{"formula": "non-crystalline InGaZnO4", "case": "O atom (neighbours Ga at 1.83 Å (which has 4 O), Ga at 1.88 Å (4 O), Zn at 1.97 Å (4 O); 2.42 Å from the defect) at interstitial H (charge 0; as H on metal; nearest metals Zn at 1.7 Å, Zn at 2.7 Å, Zn at 2.8 Å, Ga at 2.9 Å and Zn at 3.0 Å)", "xc": "LAK on r2SCAN geometries", "remark": "a learned potential made the glass; this form is never the stable one in HSE06", "A_iso(¹⁷O) [MHz]": -72.0, "smallest-magnitude principal value of the ¹⁷O hyperfine tensor [MHz]": -57.0, "¹⁷O hyperfine coupling Ayy (intermediate-magnitude principal value) [MHz]": -58.0, "¹⁷O HFC tensor principal value of greatest magnitude [MHz]": -102}
{"formula": "non-crystalline In-Zn oxide of metal composition In:Zn = 1:2", "case": "O atom (neighbours Zn at 1.91 Å (which has 4 O), Zn at 1.93 Å (4 O), In at 2.03 Å (4 O); 2.35 Å from the defect) at interstitial H (charge 0; as H on metal; nearest metals Zn at 1.8 Å, Zn at 1.8 Å, In at 3.0 Å, In at 3.1 Å and Zn at 3.2 Å)", "xc": "r²SCAN", "remark": "a learned potential made the glass; the structure isn't a minimum in HSE06; this form is never the stable one in HSE06", "A_iso(¹⁷O) [MHz]": -50.7, "smallest-magnitude principal value of the ¹⁷O hyperfine tensor [MHz]": -32.2, "¹⁷O hyperfine coupling Ayy (intermediate-magnitude principal value) [MHz]": -32.5, "¹⁷O HFC tensor principal value of greatest magnitude [MHz]": -87.3}
{"formula": "amorphous In-Ga-Zn-O (In:Ga:Zn = 3:2:1)", "case": "O atom (neighbours Ga at 1.85 Å (which has 4 O), Ga at 1.90 Å (3 O), Zn at 1.91 Å (3 O); 2.63 Å from the defect) at an O vacancy holding one H (charge 0; as H on metal; the missing O was bonded to 1 Ga and 3 Zn; nearest metals Zn at 1.7 Å, Ga at 1.8 Å, Zn at 2.0 Å, In at 3.2 Å and Ga at 3.5 Å)", "xc": "r²SCAN", "remark": "not checked against measurements; a learned potential made the glass; this form is never the stable one in HSE06", "A_iso(¹⁷O) [MHz]": -41.6, "smallest-magnitude principal value of the ¹⁷O hyperfine tensor [MHz]": -29.5, "¹⁷O hyperfine coupling Ayy (intermediate-magnitude principal value) [MHz]": -29.6, "¹⁷O HFC tensor principal value of greatest magnitude [MHz]": -65.7}
{"formula": "amorphous In-Ga-Zn-O (In:Ga:Zn = 1:3:2)", "case": "O atom (neighbours Ga at 1.82 Å (which has 3 O), Ga at 1.87 Å (4 O), Zn at 1.96 Å (4 O); 2.89 Å from the defect) at an O vacancy (charge +1; the missing O was bonded to 3 Ga; nearest metals Ga at 1.7 Å, Ga at 1.9 Å, Ga at 2.2 Å, Ga at 3.4 Å and Ga at 3.5 Å)", "xc": "r²SCAN", "remark": "not checked against measurements; a learned potential made the glass; this form is never the stable one in HSE06", "A_iso(¹⁷O) [MHz]": -35.2, "smallest-magnitude principal value of the ¹⁷O hyperfine tensor [MHz]": -23.0, "¹⁷O hyperfine coupling Ayy (intermediate-magnitude principal value) [MHz]": -23.4, "¹⁷O HFC tensor principal value of greatest magnitude [MHz]": -59.2}
{"formula": "amorphous In-Ga-Zn-O (In:Ga:Zn = 2:3:1)", "case": "O atom (neighbours Ga at 1.82 Å (which has 3 O), Ga at 2.10 Å (5 O), In at 2.30 Å (5 O), In at 2.35 Å (6 O); 3.01 Å from the defect) at an O vacancy (charge +1; the missing O was bonded to 1 In and 2 Ga; nearest metals Ga at 1.8 Å, In at 2.1 Å, Ga at 2.6 Å, Ga at 3.4 Å and Ga at 3.7 Å)", "xc": "r²SCAN", "remark": "not checked against measurements; a learned potential made the glass; this form is never the stable one in HSE06", "A_iso(¹⁷O) [MHz]": -40.0, "smallest-magnitude principal value of the ¹⁷O hyperfine tensor [MHz]": -29.3, "¹⁷O hyperfine coupling Ayy (intermediate-magnitude principal value) [MHz]": -29.7, "¹⁷O HFC tensor principal value of greatest magnitude [MHz]": -61.0}
{"formula": "amorphous Ga-Zn oxide (Ga:Zn = 1:5)", "case": "O atom (neighbours Ga at 1.81 Å (which has 3 O), Zn at 2.00 Å (4 O), Zn at 2.01 Å (4 O), Zn at 2.16 Å (4 O); 2.85 Å from the defect) at an O vacancy (charge +1; the missing O was bonded to 2 Ga and 1 Zn; nearest metals Ga at 1.6 Å, Zn at 1.8 Å, Ga at 2.1 Å, Zn at 3.4 Å and Zn at 3.4 Å)", "xc": "LAK on r2SCAN geometries", "remark": "not checked against measurements; a learned potential made the glass; this form is never the stable one in HSE06", "A_iso(¹⁷O) [MHz]": -28.6, "smallest-magnitude principal value of the ¹⁷O hyperfine tensor [MHz]": -15.8, "¹⁷O hyperfine coupling Ayy (intermediate-magnitude principal value) [MHz]": -16.1, "¹⁷O HFC tensor principal value of greatest magnitude [MHz]": -53.8}
{"formula": "non-crystalline In-Ga oxide of metal composition In:Ga = 1:5", "case": "O atom (neighbours Ga at 1.84 Å (which has 4 O), Ga at 1.92 Å (6 O), In at 2.14 Å (6 O); 2.31 Å from the defect) at interstitial H (charge 0; as H on metal; nearest metals Ga at 2.2 Å, In at 2.8 Å, Ga at 2.8 Å, Ga at 3.0 Å and Ga at 3.1 Å)", "xc": "LAK on r2SCAN geometries", "remark": "a learned potential made the glass; the structure isn't a minimum in HSE06; this form is never the stable one in HSE06", "A_iso(¹⁷O) [MHz]": -35.5, "smallest-magnitude principal value of the ¹⁷O hyperfine tensor [MHz]": -25.1, "¹⁷O hyperfine coupling Ayy (intermediate-magnitude principal value) [MHz]": -25.1, "¹⁷O HFC tensor principal value of greatest magnitude [MHz]": -56.3}
{"formula": "amorphous In-Ga-Zn-O (In:Ga:Zn = 5:1:3)", "case": "O atom (neighbours Zn at 1.98 Å (which has 4 O), In at 2.18 Å (5 O), In at 2.23 Å (6 O), In at 2.29 Å (5 O); 2.73 Å from the defect) at an O vacancy holding one H (charge 0; as H on metal; the missing O was bonded to 2 In, 1 Ga and 1 Zn; nearest metals In at 2.0 Å, In at 2.0 Å, In at 2.6 Å, In at 3.3 Å and Ga at 3.5 Å)", "xc": "HSE06 on r2SCAN geometries", "remark": "not checked against measurements; a learned potential made the glass; the structure isn't a minimum in HSE06; it may ionize in a larger cell; this form is never the stable one in HSE06", "A_iso(¹⁷O) [MHz]": -113, "smallest-magnitude principal value of the ¹⁷O hyperfine tensor [MHz]": -102, "¹⁷O hyperfine coupling Ayy (intermediate-magnitude principal value) [MHz]": -103, "¹⁷O HFC tensor principal value of greatest magnitude [MHz]": -134}